r²SCAN-D4//ωB97X-D3(BJ) run on gas-phase protolysis Hf(N(CH3)2)4 + (CH3)2NNH2 → Hf(CH3N(CH3)NH)(N(CH3)2)3 + HN(CH3)2 (remark: the same calculation in ωB97M-V missed its lab check on transition metals' reaction enthalpies) finished: molar reaction enthalpy ΔrH at T = 298 K = -35.2 kJ mol⁻¹
ωB97M-V//ωB97X-D3(BJ) run on the gas-phase oxidative addition Pt(CH3)2(CO) + CH3CH2I → Pt(C2H5)(CH3)2I(CO) (remark: this method missed its lab check on transition metals' reaction enthalpies; the path may end in a higher isomer of the product) finished: molar reaction enthalpy ΔrH at T = 298 K = -77.7 kJ mol⁻¹, Gibbs free energy of reaction at 100 °C and 1 bar = -9.7 kJ mol⁻¹, Gibbs free energy of reaction at 200 °C and 1 bar = 8.8 kJ mol⁻¹, Gibbs free energy of reaction at 300 °C and 1 bar = 27.3 kJ mol⁻¹, Gibbs free energy of reaction at 400 °C and 1 bar = 45.5 kJ mol⁻¹
PBE0-D3(BJ)//ωB97X-D3(BJ) run on gas-phase protonolysis Si(CH3)3(N(CH3)2) + HBr → SiBr(CH3)2(N(CH3)2) + CH4 finished: molar reaction enthalpy ΔrH at T = 298 K = -121.1 kJ mol⁻¹
r²SCAN-D4//ωB97X-D3(BJ) run on gas-phase abstraction Sc(acac)3 + H → Sc(CH3C(O)CHC(CH2)O)(acac)2 + H2, acac: acetylacetonate (remark: the same calculation in ωB97M-V missed its lab check on transition metals' reaction enthalpies) finished: molar reaction enthalpy ΔrH at T = 298 K = -57.0 kJ mol⁻¹
PBE0-D3(BJ)//ωB97X-D3(BJ) run on the gas-phase silylation Ti(N(CH3)2)4 + SiH2Cl2 → Ti(N(CH3)2)3(SiHCl2) + HN(CH3)2 (remark: not checked against measurements) finished: molar reaction enthalpy ΔrH at T = 298 K = 44.2 kJ mol⁻¹
PW6B95-D3(BJ)//ωB97X-D3(BJ) run on gas-phase abstraction Ir(EtCp)(CO)2 + H → Ir(cyclo[C(CHCH3)CHCHCHCH])(CO)2 + H2 (remark: the same calculation in ωB97M-V missed its lab check on transition metals' reaction enthalpies) finished: molar reaction enthalpy ΔrH at T = 298 K = -71.0 kJ mol⁻¹
ωB97M-V//ωB97X-D3(BJ) run on GaF3 + SiH2I2 → GaF2I + SiH2FI (gas-phase ligand exchange) (remark: not checked against measurements) finished: molar reaction enthalpy ΔrH at T = 298 K = -106.2 kJ mol⁻¹, Gibbs free energy of reaction at 100 °C and 1 bar = -111.8 kJ mol⁻¹, Gibbs free energy of reaction at 200 °C and 1 bar = -113.3 kJ mol⁻¹, Gibbs free energy of reaction at 300 °C and 1 bar = -114.9 kJ mol⁻¹, Gibbs free energy of reaction at 400 °C and 1 bar = -116.4 kJ mol⁻¹
PBE0-D3(BJ)//ωB97X-D3(BJ) run on the gas-phase protolysis Pt(MeCp)(CH3)(NH2)2 + NH3 → Pt(MeCp)(NH2)3 + CH4 (remark: the same calculation in ωB97M-V missed its lab check on transition metals' reaction enthalpies; a ground state's spin is unsure) finished: molar reaction enthalpy ΔrH at T = 298 K = 31.0 kJ mol⁻¹
PBE0-D3(BJ)//ωB97X-D3(BJ) run on the gas-phase ligand exchange SiHCl(CH3)2 + AlH3 → SiH2ClCH3 + AlH2(CH3) (remark: not checked against measurements) finished: molar reaction enthalpy ΔrH at T = 298 K = 8.0 kJ mol⁻¹
PW6B95-D3(BJ)//ωB97X-D3(BJ) run on gas-phase formation of SiH2(OCH3)2 and HI from SiH2IOCH3 and CH3OH by protonolysis finished: molar reaction enthalpy ΔrH at T = 298 K = -23.0 kJ mol⁻¹
CCSD(T)//ωB97X-D3(BJ) run on bimolecular oxidative-addition reaction between RhCl(PF3)(g) and CH3OH(g) producing RhH(CH3O)Cl(PF3)(g) (remark: the same calculation in ωB97M-V missed its lab check on transition metals' reaction enthalpies) finished: molar reaction enthalpy ΔrH at T = 298 K = -58.2 kJ mol⁻¹
PBE0-D3(BJ)//ωB97X-D3(BJ) run on the gas-phase protolysis WHBr4 + H2 → WH2Br3 + HBr (remark: the same calculation in ωB97M-V missed its lab check on transition metals' reaction enthalpies; strong spin-orbit coupling is left out) finished: molar reaction enthalpy ΔrH at T = 298 K = 72.8 kJ mol⁻¹
r²SCAN-D4//ωB97X-D3(BJ) run on gas-phase reaction Al(CH3CH(CH3)O)(CH3)2 + Si(NH2)(OSiH3)3 → Al(CH3CH(CH3)O)(CH3)(NH2) + Si(CH3)(OSiH3)3, second reactant: a molecular model of an amino group on oxide; surface modeled: silicon oxynitride (remark: not checked against measurements) finished: molar reaction enthalpy ΔrH at T = 298 K = -30.9 kJ mol⁻¹
r²SCAN-D4//ωB97X-D3(BJ) run on HfF4 + SiH(CH3)3 → HfHF3 + SiF(CH3)3 (gas-phase ligand exchange) (remark: not checked against measurements) finished: molar reaction enthalpy ΔrH at T = 298 K = 64.5 kJ mol⁻¹
ωB97M-V//ωB97X-D3(BJ) run on gas-phase abstraction Mo((CH3)3CN)2(N(CH3)2)2 + CH3 → Mo(CH3C(CH2)(CH3)N)((CH3)3CN)(N(CH3)2)2 + CH4 (remark: this method missed its lab check on transition metals' reaction enthalpies; a species has a lower, rearranged form) finished: molar reaction enthalpy ΔrH at T = 298 K = -8.6 kJ mol⁻¹, Gibbs free energy of reaction at 100 °C and 1 bar = -10.4 kJ mol⁻¹, Gibbs free energy of reaction at 200 °C and 1 bar = -10.9 kJ mol⁻¹, Gibbs free energy of reaction at 300 °C and 1 bar = -11.3 kJ mol⁻¹, Gibbs free energy of reaction at 400 °C and 1 bar = -11.7 kJ mol⁻¹
CCSD(T)//ωB97X-D3(BJ) run on Zr(CH3)2Cl2 + Al(CH3)3 → Zr(CH3)3Cl + Al(CH3)2Cl (gas-phase ligand exchange) (remark: not checked against measurements) finished: molar reaction enthalpy ΔrH at T = 298 K = 37.8 kJ mol⁻¹
r²SCAN-D4//ωB97X-D3(BJ) run on gas-phase ligand exchange Mo((CH3)3CN)2(N(CH3)2)2 + Al(CH3)3 → Mo((CH3)3CN)2(N(CH3)2)(CH3) + Al(N(CH3)2)(CH3)2 (remark: not checked against measurements) finished: molar reaction enthalpy ΔrH at T = 298 K = -21.0 kJ mol⁻¹
r²SCAN-D4//ωB97X-D3(BJ) run on gas-phase formation of WCl2F3 and HCl from WCl3F2 and HF by protonolysis (remark: the same calculation in ωB97M-V missed its lab check on transition metals' reaction enthalpies; strong spin-orbit coupling is left out) finished: molar reaction enthalpy ΔrH at T = 298 K = -8.8 kJ mol⁻¹
PW6B95-D3(BJ)//ωB97X-D3(BJ) run on gas-phase protonolysis WOF4 + HN(CH3)2 → WO(N(CH3)2)F3 + HF (remark: the same calculation in ωB97M-V missed its lab check on transition metals' reaction enthalpies) finished: molar reaction enthalpy ΔrH at T = 298 K = 20.8 kJ mol⁻¹
PBE0-D3(BJ)//ωB97X-D3(BJ) run on the gas-phase reaction Ru(C2H5)Cp(CO)2 + Si(NH2)4 → Ru(C2H5)(NH2)(CO)2 + Si(NH2)3(cyclo[CHCHCHCHCH]), second reactant: a molecular model of an amino group; surface modeled: silicon nitride (remark: not checked against measurements) finished: molar reaction enthalpy ΔrH at T = 298 K = 240.4 kJ mol⁻¹
r²SCAN-D4//ωB97X-D3(BJ) run on gas-phase formation of SiCl2(NH2)2 and HCl from SiCl3NH2 and NH3 by protonolysis finished: molar reaction enthalpy ΔrH at T = 298 K = 15.9 kJ mol⁻¹
PBE0-D3(BJ)//ωB97X-D3(BJ) run on gas-phase formation of PtF2(CO)2 and CH4 from Pt(CH3)F(CO)2 and HF by protonolysis (remark: the same calculation in ωB97M-V missed its lab check on transition metals' reaction enthalpies) finished: molar reaction enthalpy ΔrH at T = 298 K = 0.5 kJ mol⁻¹
PW6B95-D3(BJ)//ωB97X-D3(BJ) run on gas-phase insertion MoCp2Cl2 + SiCl2 → Mo(SiCl3)Cp2Cl (remark: the same calculation in ωB97M-V missed its lab check on transition metals' reaction enthalpies) finished: molar reaction enthalpy ΔrH at T = 298 K = -255.1 kJ mol⁻¹
PBE0-D3(BJ)//ωB97X-D3(BJ) run on the gas-phase addition MoO2(acac)2 + HI → MoO(acac)2(OH)I, acac: acetylacetonate (remark: not checked against measurements) finished: molar reaction enthalpy ΔrH at T = 298 K = 18.1 kJ mol⁻¹